First-principles data

pseudomorphic Ir/Al(100), 1 monolayer / r²SCAN+rVV10 / work function: 5.17 eV / shortest distance from the first layer to substrate Al: 2.46 Å / magnitude of the top layer's Hirshfeld spin moment per atom: 0.00 μB / top layer's d-band centre relative to the Fermi level: -1.70 eV
cubic iridium (Ir) (space group Fm-3m), Bi substituting for Ir at the unstable stacking fault for 1/6[11-2] slip on (111) / DFT-r2SCAN / Bader charge of Bi (on the site nearest the fault plane): 0.91 e / distance from Bi to its nearest atom (on the site nearest the fault plane): 2.74 Å / Bader charge of Bi (far from the fault): 0.94 e / distance from Bi to its nearest atom (far from the fault): 2.78 Å / relaxation volume (far from the fault): 8.3 Å³
Si4O5N2 with an amorphous structure, reaction Si-N + HF → Si-F + H-N of one molecule with one Si-N bond, at one 1.62 Å bond picked for a low transition state, with the attacked Si bonded to 4 N, and the leaving N to 2 Si at an angle of 142° to the bond / r²SCAN on r²SCAN+rVV10 geometries (remark: not checked against measurements; a learned potential made the glass) / energy of the molecule beside the bond before it reacts (relative to the free gas and the empty glass): -0.42 eV
rock-salt Al0.75Sc0.25N with 12.5% of the cations replaced by Ca and 4.17% of the N atoms removed for charge neutrality, stress-free, one quasi-random Al30Sc12Ca6N46 cell / r²SCAN+rVV10 / effective coordination number of Al: 5.4 / mean bond length of Al: 2.051 Å / effective coordination number of Sc: 5.5 / mean bond length of Sc: 2.174 Å / effective coordination number of Ca: 5.1 / mean bond length of Ca: 2.300 Å
reaction chd* → cyclo[CH2CHCHCHCHCH]* + H* on Mo/N-terminated β-Mo2N(001), chd: 1,3-cyclohexadiene / RPBE//rev-vdW-DF2 / activation barrier from the adsorbed reactant: 0.76 eV / energy of the transition state relative to the gas-phase reactant: -0.29 eV
gaseous tetrahydrofuran (THF), C atom (bonded to 2 H, O and C; one of 2 alike), isolated molecule / r²SCAN ΔSCF on r²SCAN+rVV10 geometries / core-level C 1s binding energy (from the vacuum level, calibrated to one measured line): 291.92 eV / core-level C 1s binding-energy shift (relative to C bonded to 4 H in gaseous CH4): 1.08 eV / initial-state part of the C 1s shift (relative to C bonded to 4 H in gaseous CH4): 1.69 eV / final-state (screening) part of the C 1s shift (relative to C bonded to 4 H in gaseous CH4): -0.61 eV
otherwise H-covered Si(111), reaction Ga(CH3)3(g) → Ga(CH3)2* + CH3* (dissociative adsorption) at two neighbouring top atoms (bare Si and bare Si), 1.15 nm² cell / RPBE//r²SCAN+rVV10 (remark: not checked against measurements) / adsorption energy before reaction (negative if bound): 0.12 eV / reaction energy (from the separated reactants to the product): -2.23 eV
the gas-phase oxygen transfer Ir(EtCp) + N2O → IrO(EtCp) + N2 / ωB97X-D3(BJ) / reaction entropy at 298 K and 1 bar: -23.9 J/(mol K) / zero-point contribution to the reaction enthalpy: 0.0 kJ/mol
wurtzite gallium nitride, V_Ga-Si_Ga complex, charge -1, spin 1/2, about C1 symmetry, nucleus: Ga with 4 N at 1.94 to 1.96 Å, 4.74 Å from the atom with the most spin / DFT-HSE06 / quadrupole coupling eQVzz/h of ⁶⁹Ga: 3.01 MHz / field-gradient asymmetry η: 0.82 / net spin on the atom (in its Voronoi cell): 0.003 electrons / net s spin on the atom (in its PAW sphere): 0.001 electrons / net p spin on the atom (in its PAW sphere): 0.002 electrons / net d spin on the atom (in its PAW sphere): 0.001 electrons
gaseous SiHMe⁻, doublet, anion of: hydrido(methyl)silicon / ωB97X-D3(BJ) / Si-H distance (center to ligand): 1.550 Å / Si-C distance: 1.967 Å / C-Si-H angle: 95 degrees
the reaction Al(CH3)Cl2* → Al(CH3)Cl* + Cl* on Al-terminated θ-CuAl2(001) / rev-vdW-DF2 / Al-Cl distance in the transition state (breaking bond): 3.24 Å / magnitude of the transition state's imaginary frequency (rigid slab): 71 cm-1 / net Bader charge on the adsorbate in the transition state: -1.36 e / zero-point correction to the forward barrier: -0.02 eV
gaseous V(OH)2⁻, anion of: dihydroxovanadium / ωB97M-V//ωB97X-D3(BJ) (remark: a ground state's spin is unsure; spin-contaminated) / ground-state spin multiplicity: 3
Nb-doped Mo(110) (one substitutional dopant, site 2.1 Å below the surface) / r²SCAN+rVV10 on rescaled rev-vdW-DF2 geometries (remark: the same calculation in rev-vdW-DF2 missed its lab check on pure metals) / substitution energy (Nb taken from solid Nb, Mo returned to solid Mo): -0.41 eV / segregation energy (from the like site 4.4 Å deep, negative if this site is favored): 0.02 eV
one Y atom on free-standing monolayer 1H-MoS2 with one S vacancy in the upper face / RPBE on r²SCAN+rVV10 geometries (remark: the same calculation in r2SCAN+rVV10 missed its lab check) / binding energy (at its deepest site, against the free atom, positive if bound): 4.92 eV / energy relative to the free atom (at the transition state for passing through): 2.12 eV / energy relative to an adatom on the pristine sheet (at its deepest site): -3.12 eV / energy relative to an adatom on the pristine sheet (at the transition state for passing through): 3.91 eV
molecular H2 at an interstitial site in a-Ga-Zn-O (Ga:Zn atomic ratio 2:1), mean over sites beside voids, Fermi level at the conduction band minimum, against H2 gas / DFT-r2SCAN (remark: a learned potential made the glass; not checked against measurements) / formation energy (charge 0, where H2 stays whole): 0.04 eV
wurtzite GaN alloyed with Sc at 8.33% of the cation sites, (0001) film at +2% biaxial strain, one quasi-random Ga44Sc4N48 cell, uniform polarization reversal through the layered hexagonal structure / DFT-r2SCAN (remark: not checked against measurements) / switching barrier: 415.7 meV per formula unit / energy of the reversed state relative to the start, with the dopants left in place: 0.0 meV per formula unit